At the r2SCAN+U level, Fe(H<sub>2</sub>PO<sub>4</sub>)<sub>3</sub> in R-3c, No. 167 shows a separation of the two highest valence bands in the VBM spin channel of 0.00 eV.

At the r2SCAN+rVV10 level, CaLa<sub>2</sub>InO in P4/mmm, No. 123 shows an Im ε<sub>inter</sub> at ħω = 0.5 eV of 4.7, an Im ε<sub>inter</sub> at ħω = 0.75 eV of 23, an Im ε<sub>inter</sub> at ħω = 1 eV of 35, an Im ε<sub>inter</sub> at ħω = 1.25 eV of 30, an Im ε<sub>inter</sub> at ħω = 1.5 eV of 20 and an Im ε<sub>inter</sub> at ħω = 2 eV of 17.

According to r²SCAN, Ti2In3 in P4/m has a closest In–In contact distance of 2.88 Å and a shortest Ti–In bond length of 2.93 Å.

At the r²SCAN level, Ag6InAl in P4/mmm shows an Ag 4d orbital occupancy per atom of 9.8, an occupied Ag 4d band center relative to the Fermi level of -5.20 eV, an In 5s orbital occupancy per atom of 1.4, an occupied In 5s band center relative to the Fermi level of -6.02 eV, an In 5p orbital occupancy per atom of 2.6 and an occupied In 5p band center relative to the Fermi level of -3.39 eV.

According to r²SCAN, Ti<sub>3</sub>RhAl<sub>2</sub>C in Fd-3m, No. 227 has a colour parameter L* of 75, an a* of 1, a b* (CIELAB color) of 2 and a metric chroma C*<sub>ab</sub> of 2.

At the r²SCAN level, La2Au4Ga3Al in P-4m2 shows a ΔH<sub>f</sub> of -0.8 eV per atom.

At the r²SCAN level, Y<sub>4</sub>Pd<sub>3</sub>Zn in Pmm2, No. 25 shows an Im ε<sub>inter</sub> at ħω = 3 eV of 7.4 and an Im ε<sub>inter</sub> at ħω = 5 eV of 6.2.

According to r²SCAN, Sr<sub>6</sub>PuO<sub>8</sub> in Fm-3m, No. 225 has an atomic volume of 18 Å^3/atom.

At the r²SCAN level, MoRh<sub>4</sub>Zn<sub>3</sub> in P4/mmm, No. 123 shows a ħω_p of 3.08 eV, a v<sub>F</sub>,rms of 3.81 ×10⁵ m/s, a product of electrical resistivity ρ and carrier mean free path λ of 20.8 ×10⁻¹⁶ Ω m², a ħω_p,min of 2.74 eV, a ħω_p (max) of 3.67 eV and a resistivity–mean free path product along the best axis of 16.1 ×10⁻¹⁶ Ω m².

According to r²SCAN, Ba<sub>2</sub>Ag<sub>3</sub>Sn<sub>5</sub> in P-4m2, No. 115 has a ΔH<sub>f</sub> of -0.4 eV per atom.

According to r²SCAN, Zr6ZnGa2 in P-62m has an atomic volume of 21 Å^3/atom.

According to r²SCAN, LaZrAl<sub>4</sub> in F-43m, No. 216 has a reflection dip wavelength λ<sub>dip</sub> of 520 nm and a reflectance R(λ<sub>dip</sub>) of 57 %.

At the r²SCAN level, Mo<sub>2</sub>Rh<sub>9</sub>Cu in P4/mmm, No. 123 shows an average Bader volume per Mo atom of 12.3 Å^3, an average Bader volume per Rh atom of 14.5 Å^3 and an average Bader volume per Cu atom of 10.9 Å^3.

At the r2SCAN+rVV10 level, Gd<sub>2</sub>CI<sub>2</sub> in P-3m1, No. 164 shows a zz component of the Gd electric-field-gradient tensor in its principal axis system of 1.67 ×10²¹ V/m², an asymmetry parameter η of the Gd EFG tensor of 0.21, an unsigned quadrupole coupling constant (QCC) of Gd of 51.4 MHz, a highest Gd NQR frequency of 25.9 MHz, a zz component of the C electric-field-gradient tensor in its principal axis system of 0.184 ×10²¹ V/m² and an asymmetry parameter η of the C EFG tensor of 0.14.

According to HSE, FrPt(SO4)2 in P-1 has a computed minimum direct band gap of 1.83 eV.

At the r²SCAN level, Pd3P in Pnma shows a colour parameter L* of 78, an a* of 1, a b* (CIELAB color) of 8 and a metric chroma C*<sub>ab</sub> of 8.